## monoclinic zirconia (space group P2_1/c), Au_Zr defect, net spin 1 μB at charge -2 and 0 μB at charge -3, in a metastable form at charge -3
HSE06 hybrid DFT results
remark: such values missed their lab check
reorganization energy in charge state -2, from the optimized geometry of charge state -3: 1.47 eV
Huang–Rhys factor in charge state -2, starting from the geometry of charge state -3: 55
effective harmonic phonon energy of the q = -2 potential energy curve in the -2/-3 configuration coordinate diagram: 23 meV
reorganization energy in charge state -3, from the optimized geometry of charge state -2: 1.32 eV
Huang–Rhys factor in charge state -3, starting from the geometry of charge state -2: 52
effective harmonic phonon energy of the q = -3 potential energy curve in the -2/-3 configuration coordinate diagram: 21 meV

## interstitial H near the Si(111)/SiO2 interface, 0.1 Å into the amorphous SiO2 from interface 1, bonded to 2 Si at charge +1, bonded to 1 Si at charge -1
TASK results
remark: one site in one model; the same calculation in HSE06 missed its lab check
disproportionation energy U_eff for 2 D^q → D^(q+1) + D^(q−1), q = 0: 0.04 eV

## diamond (carbon), H_i–Mg_C center, charge 0, spin 1/2, about Cs symmetry, nucleus: C with 4 C at 1.50 to 1.55 Å, 2.33 Å from the atom with the most spin, mean of 2 alike
r2SCAN on HSE06 geometries results
remark: in a test radical the isotropic part was over 25% off the all-electron value
isotropic HFCC for ¹³C: 14.6 MHz
dipolar ¹³C hyperfine coupling constant T (A∥ = a_iso + 2T): 2.82 MHz

## Ge4 S3 Se1 (space group P-1), Cu_i defect, an ordered alloy
r2SCAN+rVV10 results
QTAIM charge of the Cu atom with the defect in the +1 charge state: 0.39 e
QTAIM charge of the Cu atom with the defect in the -1 charge state: 0.26 e